Computed values

MACE-MPA-0 (machine-learned potential) run on tetragonal FeRh2In (P4/mmm), -3% uniaxial deformation along [100] finished: energy relative to the unstrained cell = 6.994 meV/atom, uniaxial stress, positive in tension = -5.177 GPa
BEEF-vdW run on BaYSe2F (P4/mmm), -2% biaxial strain in the (001) plane finished: energy relative to the unstrained cell = 10.33 meV/atom, mean in-plane stress, positive in tension = -3.006 GPa
r2SCAN+rVV10 run on LiSr2AgO4 (P4/mmm), +3% uniaxial strain along [001], other dimensions held finished: energy relative to the unstrained cell = 6.348 meV/atom, uniaxial stress, positive in tension = 4.856 GPa
DFT-LDA run on chalcopyrite ZnGeN2, -0.5% (001) biaxial strain finished: energy relative to the unstrained cell = 0.421 meV/atom, mean in-plane stress, positive in tension = -1.220 GPa
MS-B86bl run on CrB-type YGe, ε = -3.6% along [100], all other strain components zero (remark: doubtful) finished: energy relative to the unstrained cell = 15.59 meV/atom
PET-MAD-S 1.6 (machine-learned potential) run on rhombohedral ordered Cd0.8Hg0.2Te (R3m), applied [11-20]–[0001] shear of +3% finished: energy relative to the unstrained cell = 0.946 meV/atom, shear stress = 0.303 GPa
DFT (PBEsol) run on monoclinic Au2InAlS2Se2 (C2), -3% biaxial strain parallel to (010), zero out-of-plane strain finished: energy relative to the unstrained cell = 14.46 meV/atom, mean in-plane stress, positive in tension = -3.435 GPa
DFT (PBEsol) run on rhombohedral ordered PbSe0.8Te0.2 (R-3m), -2% (0001) biaxial strain finished: energy relative to the unstrained cell = 5.369 meV/atom, mean in-plane stress, positive in tension = -1.488 GPa